Calculated properties

Formula & Symmetry & Case & Method & Remark & Result \\
\hline
Ta in place of Ga at the 180° domain wall on (21-30) in wurtzite GaN & - & an IDB* with a kink every 2½ cells, whose step moves those kinks, charge +2, one defect per 87 Å² of wall & r2SCAN on r2SCAN+rVV10 geometries & not checked against measurements; uncorrected for its images' field, which can attract the wall & binding energy to the wall (positive if they attract) 0.200 eV; size of its energy difference between the two domains 0.000 eV \\
4H-SiC & P6$_{3}$mc, hexagonal & Hg replacing Si, on the hexagonal site of Si, net spin 3 μB at charge +1 and 2 μB at charge 0 & DFT (r2SCAN) & - & mass-weighted displacement ΔQ between the charge states (+1/0) 0.98 amu^½ Å; largest displacement of an atom between the charge states (+1/0) 0.06 Å \\
SiO$_{2}$ over Si$_{3}$N$_{4}$ & - & N atom (bonded to 4 Si at 1.74 to 2.02 Å; 2.4 Å from the defect's centre; 6.1 Å into the amorphous Si3N4 from the interface) at an N vacancy (charge -3; 4.6 Å into the amorphous Si3N4 from the interface) in a stack & hybrid DFT (HSE06) & one small model of the interface; atoms move off their sites & intrinsic-atomic-orbital (IAO) charge of N (ground state) -1.08 e \\
amorphous 2:1:2 indium-gallium-zinc oxide & - & O atom (neighbours Ga at 1.95 Å (which has 4 O), Zn at 2.09 Å (4 O), In at 2.13 Å (5 O), In at 2.28 Å (6 O); 2.47 Å from the defect) at an O vacancy (charge +2; the missing O was bonded to 3 In; nearest metals In at 2.2 Å, In at 2.9 Å, In at 3.0 Å, Zn at 3.1 Å and Ga at 3.6 Å) & LAK ΔSCF on r2SCAN geometries & not checked against measurements; a learned potential made the glass; without the cell's charged background, about 0.2 eV higher per unit of positive charge & core-level O 1s binding-energy shift (relative to its element's mean in the defect-free film) 0.63 eV \\
free-standing TiO$_{2}$(110) thin film (rutile, P42/mnm, 4 cation layers) & - & 2×1 cell, with 2 × (O added as a peroxide) on each face per 38 Å² cell & one-shot HSE06 on r2SCAN+rVV10 orbitals and geometries & this method missed its lab check; the k-mesh can miss a band edge & ionisation energy (from the bulk band edge, mean of both faces) 8.41 eV \\
clean Au(111) & - & ordered monolayer of the thiol C18H38S (R-SH → RS* + ½ H2, R = octadecyl), 3.92 molecules per nm², 2 per cell & BEEF-vdW on rev-vdW-DF2 geometries & this kind of calculation missed its lab check; without the metal adatoms that real thiolates bind; such changes were mostly too negative; without the herringbone reconstruction & change in work function on coating -1.25 eV \\
amorphous Si3N4 with 4.3 NH2 and 4.3 NH per nm² & - & trihydrido(trimethylamine)aluminium adsorbed, 1.16 nm² cell & HSE06-D3(BJ)//r2SCAN+rVV10 & not checked against measurements; one patch of a glass that a learned potential made; the slab has a lower form & molecular adsorption energy (negative if bound) -1.21 eV \\
TaN(001)/amorphous SiO$_{2}$/TaN(001) with an excess of 4.0 O atoms nm⁻² & - & O atom (bonded to 2 Si at 1.70 Å and 1 Ta at 2.72 Å; 2.6 Å into the amorphous SiO2 from the electrode's outer plane) in a stack & r2SCAN ΔSCF & atoms' shifts narrowly missed their lab check; one small model of the interface; the shift's zero is unsure by a few tenths of an eV & core-level O 1s binding-energy shift (relative to the mean line 3 to 5.5 Å from the metal in the amorphous SiO2) 0.29 eV \\
Ni$_{2}$HfSb & P6$_{3}$/mmc, hexagonal & r2SCAN structure & hybrid DFT (HSE06) & - & product ρλ of resistivity and mean free path (constant mean free path, along a) 11.7 ×10⁻¹⁶ Ω m²; product ρλ of resistivity and mean free path (constant mean free path, along c) 48.1 ×10⁻¹⁶ Ω m²; product ρλ of resistivity and mean free path (constant mean free path, from the conductivity's mean over directions) 15.7 ×10⁻¹⁶ Ω m² \\
reaction Ni(acac)2(g) + 2 SiH3Cl(g) → NiSi2(s) + 2 CH3C(O)CHCCH2(g) + H2(g) + 2 HCl(g) + 2 H2O(g) & - & acac: acetylacetonate & CCSD(T) with measured sublimation enthalpies and rev-vdW-DF2's formation energy of the solid & - & reaction enthalpy at 298 K 3.10 eV \\
CH$_{2}$* → CH* + H* on Ni/Si-terminated NiSi(111) & - & - & rev-vdW-DF2 & this method missed its lab check & activation barrier from the adsorbed reactant 1.29 eV \\
a-SiO$_{2}$ slab with 4.1 surface OH per nm² & - & reaction O-H* + SiH4 → O-SiH3* + H2, 1.45 nm² cell & r2SCAN+rVV10 & one patch of a glass that a learned potential made; the slab has a lower form & length of the new Si-O bond in the product 1.66 Å \\
wurtzite AlN co-doped with Zn (16.7% of cation sites) and Si (16.7% of cation sites) & - & (0001) film at -2% biaxial strain, one quasi-random Al32Zn8Si8N48 cell, single domain & r2SCAN+rVV10 & not checked against measurements & piezoelectric constant e33 0.89 C/m²; piezoelectric constant e31 -0.67 C/m²; piezoelectric constant e15 -0.45 C/m²; piezoelectric constant e31,f of a clamped film -0.89 C/m² \\
clean Ru(0001) & - & reaction Ru(EtCp)2 → C14H17Ru* + H* (by C-H scission; Ru(EtCp)2 = bis(ethylcyclopentadienyl)ruthenium) at a full inhibitor layer of thiophene (bound by thiophene → C4H4S*; 2.5 per nm²), less one molecule per cell,, 1.57 nm² cell, gas at 10 Pa & transition-state theory on r2SCAN+rVV10 & not checked against measurements; an unconfirmed saddle; assumes that the H is carried off; with estimated vibrations & log10 of the net rate per site in s⁻¹, ignoring competing reactions (150 °C) 4.2; log10 of the net rate per site in s⁻¹, ignoring competing reactions (250 °C) 4.1; log10 of the net rate per site in s⁻¹, ignoring competing reactions (350 °C) 3.8 \\
SrIn & Fdd2, orthorhombic & r2SCAN structure, axes c < a < b & r2SCAN + Boltzmann transport with a constant mean free path & this method missed its lab check; its Fermi surface is small, so slight doping could change this greatly; the bands' parts of the mean Hall coefficient nearly cancel, so unequal scattering could change even its sign; so anisotropic that a polycrystal's value can lie far from the mean & apparent carrier density from the size of the mean Hall coefficient at 295 K 0.371 ×10²² cm⁻³; Hall mobility at 295 K per nm of mean free path 1.05 cm²/(V s) \\
non-polar orthorhombic (Pbcn) HfO2 with La on 6.25% of the cation sites and compensating vacancies on 1.56% of the O sites, with the dopants filling adjacent cation planes in turn, normal to the polar phase's c axis & - & stress-free, Hf30La2O63 cell & r2SCAN+rVV10 & - & mean Bader charge of La 2.14 e; mean Bader charge of Hf 2.73 e; mean Bader charge of O -1.37 e \\
amorphous gallium zinc oxide with an atomic Ga:Zn ratio of 2:1 & - & O atom (bonded to 1 Ga and 2 Zn; 3.27 Å from the defect) at an O vacancy (charge +2; the missing O was bonded to 1 Ga and 2 Zn; nearest metals Ga at 1.9 Å, Zn at 2.9 Å, Ga at 2.9 Å, Zn at 3.0 Å and Zn at 3.1 Å) & HSE06 on r2SCAN geometries & such values missed their lab check; a learned potential made the glass & quadrupole coupling C_Q of ¹⁷O 5.51 MHz \\
InGaZnO$_{4}$ & P2/m, monoclinic & vacancy on the Ga sublattice, Ga and Zn ordered in rows, charge 0, spin 1/2, about C1 symmetry, nucleus: In with 6 O at 2.13 to 2.22 Å, 4.74 Å from the atom with the most spin & r2SCAN on HSE06 geometries & the state is in doubt & net spin on the atom (in its Voronoi cell) 0.000 electrons \\
clean Ir(111) & - & N atom (bonded to 2 N, and to Ir of the surface) of intact adsorbed benzotriazole, coverage 0.98 per nm² & r2SCAN ΔSCF on r2SCAN+rVV10 geometries & its lab check passed, but had no case like this & core-level N 1s binding energy (from the Fermi level, calibrated to one measured line) 399.22 eV \\
AlP & F$\bar{4}$3m, cubic & slip by 1/2[1$\bar{1}$0] on the (111) plane, in the glide set & DFT (r2SCAN) & not checked against measurements & unstable stacking fault energy (relaxed only along the normal) 4408 mJ/m²; fraction of the slip at the energy's maximum (relaxed only along the normal) 0.5; greatest restoring stress (relaxed only along the normal) 41.43 GPa \\
*SiCl$_{3}$CH$_{3}$ → *CH$_{3}$ + *SiCl$_{3}$ on the Si-terminated (111) facet of C54-TiSi$_{2}$ & - & - & RPBE//rev-vdW-DF2 & - & energy of the transition state relative to the gas-phase reactant 2.58 eV \\
beta-Ga$_{2}$O$_{3}$ & C2/m, monoclinic & N replacing O, threefold (two tetrahedral Ga neighbors) O site, charge +1, N relaxed off the site, no free-carrier scattering, 1e20 defects/cm³ & HSE06 (partly with r2SCAN force constants) + T-matrix and Boltzmann transport & the same calculation in r2SCAN missed its lab check on dopants that give free carriers; the defect's scattering is probably a little low & mean phonon-defect scattering rate from the force-constant change alone (1.5 THz) 0.88 ns⁻¹; mean phonon-defect scattering rate from the force-constant change alone (2 THz) 4.9 ns⁻¹; mean phonon-defect scattering rate from the force-constant change alone (3 THz) 16 ns⁻¹; mean phonon-defect scattering rate from the force-constant change alone (4 THz) 64 ns⁻¹; mean phonon-defect scattering rate from the force-constant change alone (6 THz) 76 ns⁻¹ \\
intermediate of the gas-phase silylation Rh(acac)(cod) + SiH4 → Rh(SiH3)(cod) + Hacac & - & singlet, whose only reacting bonds are the old Rh-O and the new Rh-Si; Hacac: acetylacetone (enol), acac: acetylacetonate, cod: 1,5-cyclooctadiene & ωB97X-D3(BJ) & - & Rh-O distance (bond that the reaction breaks) 2.05 Å; Rh-O Mayer bond order (bond that the reaction breaks) 0.69; H-Si distance (bond that the reaction breaks) 2.18 Å; H-Si Mayer bond order (bond that the reaction breaks) 0.19; Rh-Si distance (bond that the reaction forms) 2.31 Å; Rh-Si Mayer bond order (bond that the reaction forms) 0.92 \\
gaseous SiHClBr2 & - & name: dibromochlorosilane & CCSD(T)//ωB97X-D3(BJ) & - & vertical ionization energy 11.01 eV; adiabatic ionization energy 10.49 eV \\
gaseous FeCpEt(CO) & - & name: carbonyl(cyclopentadienyl)(ethyl)iron & binary-encounter-Bethe (BEB) theory on Hartree-Fock orbitals with an ωB97M-V threshold & not checked against measurements; Hartree-Fock's electronic state may differ from DFT's; a ground state's spin is unsure & total electron-impact ionization cross section at 50 eV 19.8 Å²; total electron-impact ionization cross section at 70 eV 21.4 Å²; total electron-impact ionization cross section at 100 eV 21.4 Å²; total electron-impact ionization cross section at 200 eV 17.8 Å²; total electron-impact ionization cross section at 500 eV 10.9 Å²; total electron-impact ionization cross section at 1000 eV 6.71 Å² \\
Ge(100)-(2×1) with one OH and one H per dimer, all OH on the same side of the dimer row & - & reaction O-H* + MoO2Cl2 → O-MoO2Cl* + HCl (first ligand exchange), 1.28 nm² cell & HSE06-D3(BJ)//r2SCAN+rVV10 with a CCSD(T) cluster correction & r2SCAN+rVV10 missed its lab check on barriers & activation barrier (from the adsorbed state) 0.68 eV; reverse barrier (from the adsorbed products) 0.21 eV; overall barrier (largest rise from any state to a later one, desorption included) 0.70 eV \\
O-decorated 52.2° Σ75 (3 $\bar{4}$ 0)/(2 $\bar{1}$1 10) asymmetric GB of CsCl-structured RuAl & - & lowest arrangement found, 1.5 solute atoms per nm² & DFT (r2SCAN) & - & shortest O-Al distance 1.78 Å; mean Bader charge of the O solute atoms -1.55 e; mean Voronoi volume of the O solute atoms 11.2 Å³ \\
a single Mo adatom on Rh(111) with a quarter monolayer of Cl & - & - & RPBE & the same calculation in r2SCAN+rVV10 missed its lab check on metal adatoms; the adatom is metastable, as it's lower once it enters or rearranges the surface; the added element's arrangement is assumed & adsorption energy from the free atom (negative if bound) -3.507 eV \\
a-HfO$_{2}$ slab with 6.7 surface OH per nm² & - & tris(dimethylamino)(methyl)silane adsorbed, 1.19 nm² cell & transition-state theory on r2SCAN+rVV10 & not checked against measurements; one patch of a glass that a learned potential made & Arrhenius activation energy of molecular desorption (250 °C) 1.14 eV; log10 of the prefactor of molecular desorption in s⁻¹ (250 °C) 19.8; log10 of the rate constant of molecular desorption in s⁻¹ (150 °C) 6.2; log10 of the rate constant of molecular desorption in s⁻¹ (250 °C) 8.8; log10 of the rate constant of molecular desorption in s⁻¹ (350 °C) 10.5; log10 of the rate constant of molecular desorption in s⁻¹ (450 °C) 11.8 \\
Si$_{0.5}$Ge$_{0.5}$(100) (2×1) reconstruction with one Cl on each atom of the dimers & - & etch step (*Ge)(*GeCl)(*Si)SiCl + HCl(g) → (*GeCl)(*Si)SiCl2 + *GeH (HCl breaking the Si-Ge back bond), 1.22 nm² cell & ωB97M-V//r2SCAN+rVV10 & not checked against measurements; one random arrangement of the alloy & adsorption energy before reaction (negative if bound) -0.16 eV; reaction energy (from the separated reactants to the product) 0.14 eV \\
unsupported 8-cation-layer (101) slab cleaved from ferroelectric o-ZrO$_{2}$ (Pca21) & - & polar axis c, with 5 H2O taken up on each face per 37 Å² cell & r2SCAN+rVV10 & not checked against measurements; it may have no barrier to the lower form; only metastable & mean bond length of OH bound to 3 cations (at the polarization's positive face) 2.28 Å; mean Bader charge of OH bound to 3 cations (at the polarization's positive face) -0.71 e; mean Bader charge of H2O bound to no cations (at the polarization's positive face) -0.03 e; mean bond length of H2O bound to 1 cation (at the polarization's positive face) 2.33 Å; mean Bader charge of H2O bound to 1 cation (at the polarization's positive face) 0.01 e \\
the aqueous cleavage of the Si-N bond of Si(OH)3-NHSiF3 (a cluster model of silicon nitride) by HF2⁻ & - & 3 further explicit waters, etchant at 1 mol/L, associative path & PBE0-D3(BJ)/SMD//B3LYP-D4 & this method missed its lab check; the change with temperature is unreliable; a lower path may exist; ωB97M-V's Si-N barriers are far below those from measured etch rates & log10 of the Eyring rate per bond in s⁻¹ (80 °C, 1 mol/L of etchant) 0.2 \\